First-principles data

compound, symmetry, case, theory, remark, result
β-Si3N4(0001) with 6.0 NH2 and 6.0 NH per nm², -, "band of the antisymmetric N-H stretch of weakly hydrogen-bonded NH2 bonded to Si (2 modes per cell) at the reacting site after the step N-MoF5* + N2H4 → N-MoF4(NHNH2)* + HF (earlier: MoF6 binds at N-H and loses F as HF; one surface proton had also moved), 1.5 nm² cell", r²SCAN+rVV10, such values missed their lab check in r2SCAN+rVV10; the product may have lower forms, intensity-weighted mean harmonic frequency 3601 cm-1; harmonic frequency with H replaced by D 2655 cm-1
α-cristobalite SiO2(101) with 4.9 single silanols per nm², -, "band of the antisymmetric Si-O stretch of O bonded to C and Si (mixed with the skeletal bend at Si bonded to C and three O; one mode per cell) at the reacting site after the step O-H* + Si(nPr)(OMe)3 → O-Si(nPr)(OMe)2* + MeOH, 1.6 nm² cell", PBEsol, such values missed their lab check in r2SCAN+rVV10; the product may have lower forms, harmonic frequency ω 772 cm-1
beta-Ga2O3, C2/m, "C on O's site, charge +4, at a 4-fold site of Ga and a 3-fold site of O, C1 symmetry, local vibrational mode: the 3rd highest of 3 found about its light atoms, mostly of atoms other than the defect's C", HSE06 at r²SCAN's lattice, "its lab check passed, but had no case like this; further local modes may be missing", "harmonic mode frequency ω (80-site supercell, Brillouin zone sampled at one point) 1109 cm-1"
"hydroxylated α-Al2O3(0001), with 15.3 bridging OH per nm²", -, "band of the skeletal bend at Mo bonded to five F and O (one mode per cell) at the reacting site before the step O-MoF5* + H2O → O-MoF4(OH)* + HF (earlier: MoF6 binds at O-H and loses F as HF), 1.4 nm² cell", PBEsol, "such values missed their lab check in r2SCAN+rVV10; less sure, as it couples to atoms that were held", harmonic frequency ω 311 cm-1
silicon (100)-(2×1) surface with one OH group and one hydrogen atom per dimer and the groups lined up on one side of the row, -, "gain peak (mostly the Si-H stretch of SiH bonded to three Si) in the infrared difference spectrum (after less before, reacting groups only, field normal to the surface, 20 cm-1 line width) of the step O-H* + MoO2Cl2 → O-MoO2Cl* + HCl, cell area 1.2 nm²", r²SCAN+rVV10, the product may have lower forms, harmonic frequency ω 2173 cm-1
gaseous GaClI⁻, -, "singlet, anion of: chloroiodogallium", ωB97X-D3(BJ), -, harmonic normal-mode frequency no. 1 of 3 counted from the lowest 83 cm-1; harmonic normal-mode frequency no. 2 of 3 counted from the lowest 166 cm-1; harmonic normal-mode frequency no. 3 of 3 counted from the lowest 276 cm-1
ZB InP, -, "(V_In + Si_In) complex, charge -2, Cs symmetry, local vibrational mode: the highest of 6 found about its light atoms, mainly a stretch of P-Si", PBEsol at r²SCAN's lattice, further local modes may be missing, "harmonic mode frequency ω (64-site supercell, Brillouin zone sampled at one point) 434 cm-1"
gaseous CFBrI⁻, -, "singlet, anion of: bromofluoroiodomethyl radical", ωB97X-D3(BJ), -, harmonic normal-mode frequency no. 1 of 6 counted from the lowest 102 cm-1; harmonic normal-mode frequency no. 2 of 6 counted from the lowest 194 cm-1; harmonic normal-mode frequency no. 3 of 6 counted from the lowest 271 cm-1; harmonic normal-mode frequency no. 4 of 6 counted from the lowest 459 cm-1; harmonic normal-mode frequency no. 5 of 6 counted from the lowest 518 cm-1; harmonic normal-mode frequency no. 6 of 6 counted from the lowest 978 cm-1
"hydroxylated monoclinic HfO2(-111), with 2.3 terminal OH and 2.3 bridging OH per nm²", -, "band of the bend of OH bonded to two Hf (the 2nd highest in wavenumber of 5 such; 2 modes per cell) at the reacting site after the step (O)2HfCl2* + H2O → (O)2HfCl(OH)* + HCl (earlier: HfCl4 binds at O-H and loses Cl as HCl, then the grafted group loses Cl as HCl to another O-H), 1.3 nm² cell", rev-vdW-DF2, such values missed their lab check in r2SCAN+rVV10; the product may have lower forms, intensity-weighted mean harmonic frequency 934 cm-1
InGaZnO4, P2/m, "N on O's site next to a vacancy of In, Ga and Zn ordered in rows, charge +2, C1 symmetry, local vibrational mode: the 2nd highest of 3, an asymmetric O-N-O stretch", RPBE at r²SCAN's lattice, "its lab check passed, but had no case like this", harmonic frequency ω 1134 cm-1
4H-SiC, P63mc, "As on Si's site next to interstitial O, 4H polytype, charge -1, Cs symmetry, local vibrational mode: the only one, mostly of atoms other than the defect's O, in a phonon gap", HSE06 at r²SCAN's lattice, "its lab check passed, but had no case like this", harmonic frequency ω 647 cm-1
cubic MgO, Fm-3m, "(Hᵢ + B_Mg) complex, charge 0, C3v symmetry, local vibrational mode: the highest of 4, mainly a stretch of B-H", HSE06 at r²SCAN's lattice, -, harmonic frequency ω 3033 cm-1
cuprite (Cu₂O), -, "(Hᵢ + Na_Cu) complex, charge 0, C1 but nearly Cs symmetry, local vibrational mode: the 2nd highest of 3", r2SCAN, -, harmonic frequency ω 816 cm-1
gaseous MoF2, -, name: molybdenum difluoride, ωB97X-D3(BJ), -, harmonic normal-mode frequency no. 1 of 3 counted from the lowest 134 cm-1; harmonic normal-mode frequency no. 2 of 3 counted from the lowest 637 cm-1; harmonic normal-mode frequency no. 3 of 3 counted from the lowest 669 cm-1
zinc-blende GaAs, -, "(Hᵢ + Hᵢ) complex, charge 0, Cs but nearly D2d symmetry, local vibrational mode: the 4th highest of 4, mainly a rattling of the whole H2 molecule", r2SCAN, -, harmonic frequency ω 619 cm-1; harmonic frequency with both H atoms of the defect replaced by D 442 cm-1
2H-WSe₂, P6₃/mmc, "(Hᵢ + N_Se) complex, 2H polytype, at the measured lattice, charge 0, C3v symmetry, local vibrational mode: the 2nd highest of 5, a bend or wag of H across its bond to N, 2-fold degenerate", PBEsol, -, harmonic frequency ω 870 cm-1
gaseous La(NH2)⁻, -, "doublet, anion of: amidolanthanum", ωB97X-D3(BJ), -, harmonic normal-mode frequency no. 1 of 6 counted from the lowest 270 cm-1; harmonic normal-mode frequency no. 2 of 6 counted from the lowest 332 cm-1; harmonic normal-mode frequency no. 3 of 6 counted from the lowest 458 cm-1; harmonic normal-mode frequency no. 4 of 6 counted from the lowest 1516 cm-1; harmonic normal-mode frequency no. 5 of 6 counted from the lowest 3506 cm-1; harmonic normal-mode frequency no. 6 of 6 counted from the lowest 3603 cm-1
monoclinic ZrO₂, P2₁/c, "(Hᵢ + Ta_Zr) complex, charge 0, C1 symmetry, local vibrational mode: the highest of 3, mainly a stretch of Ta-H", RPBE at r²SCAN's lattice, -, harmonic frequency ω 1791 cm-1
hafnon (HfSiO₄), -, "(F_O + B_Si) complex, charge 0, Cs symmetry, local vibrational mode: the 2nd highest of 3", RPBE at r²SCAN's lattice, "its lab check passed, but had no case like this; may lie within the host's longitudinal optical band", harmonic frequency ω 1134 cm-1
bare Ru(0001), -, "loss peak (mostly the C-H stretch of CH3 bonded to N; the highest in wavenumber of 3 such) in the infrared difference spectrum (after less before, reacting groups only, field normal to the surface, 20 cm-1 line width) of the step NMe2* + H* → HNMe2 (earlier: HNMe2 dissociates at a bond to H), 1.0 nm² cell", r²SCAN+rVV10, such values missed their lab check in r2SCAN+rVV10; the product may have lower forms, harmonic frequency ω 2982 cm-1